Calculated properties

| formula | space group | functional | field gradient Vzz (Ca) [×10²¹ V/m²] | field gradient's asymmetry (Ca) | quadrupole coupling size (Ca) [MHz] | highest NQR line (Ca) [MHz] |
|---|---|---|---|---|---|---|
| CaPt2Zn3 | Cmcm | r²SCAN | -3.41 | 0.15 | 3.37 | 0.720 |